At the DD-PBE0 on HSE06 geometries level, C on Al's site next to La on Al's site in α-Al2O3 (R-3c) (charge -2, spin 1/2, about C1 symmetry, nucleus: La with 10 O at 2.13 to 3.09 Å and 1 C at 2.78 Å, part of the defect, 2.78 Å from the atom with the most spin) (remark: the isotropic part lacks core polarization) shows an isotropic ¹³⁹La hyperfine coupling a of -9.44 MHz and an axial ¹³⁹La hyperfine coupling b (A∥ = a + 2b) of 1.87 MHz.

At the DD-PBE0 on HSE06 geometries level, Ni on La's site in hexagonal La2O3 (P-3m1) (charge -1, spin 1, about C3v symmetry, nucleus: La with 7 O at 2.33 to 2.80 Å, 3.32 Å from the atom with the most spin, mean of 3 alike) (remark: hardly checked against measurements for such a metal; the isotropic part lacks core polarization) shows an isotropic ¹³⁹La hyperfine coupling a of -1.18 MHz and an axial ¹³⁹La hyperfine coupling b (A∥ = a + 2b) of 0.21 MHz.

At the DD-PBE0 on HSE06 geometries level, the chlorine–lanthanum complex (Cl_O–La_Zr) in m-ZrO₂ (charge +1, spin 1/2, on the O site with 3 Zr at a mean 2.09 Å, about C1 symmetry, nucleus: La with 6 O at 2.25 to 2.46 Å and 1 Cl at 2.84 Å, part of the defect, 3.75 Å from the atom with the most spin) (remark: this charge is never the stable one; the isotropic part lacks core polarization) shows an isotropic ¹³⁹La hyperfine coupling a of -0.77 MHz and an axial ¹³⁹La hyperfine coupling b (A∥ = a + 2b) of -0.29 MHz.

At the DD-PBE0 on HSE06 geometries level, a lanthanum dopant on a hafnium site in ferroelectric orthorhombic HfO₂ (charge 0, spin 1/2, about C1 symmetry, nucleus: La with 8 O at 2.29 to 2.97 Å, part of the defect, 2.32 Å from the atom with the most spin) (remark: a lower, rearranged state exists; the electron may be partly the host's own; the isotropic part lacks core polarization) shows an isotropic ¹³⁹La hyperfine coupling a of 116 MHz and an axial ¹³⁹La hyperfine coupling b (A∥ = a + 2b) of 50.9 MHz.

At the HSE06 level, the lanthanum–strontium complex (La_Zr–Sr_Hf) in ZrHfO₄ (Pc) (polar orthorhombic phase, Hf and Zr in alternate (001) planes, charge 0, spin 1/2, about C1 symmetry, nucleus: La with 8 O at 2.20 to 2.91 Å, part of the defect, 4.7 Å from the atom with the most spin) (remark: the defect's images may have set the spin's place; the isotropic part lacks core polarization) shows an isotropic ¹³⁹La hyperfine coupling a of 19.8 MHz and an axial ¹³⁹La hyperfine coupling b (A∥ = a + 2b) of 12.3 MHz.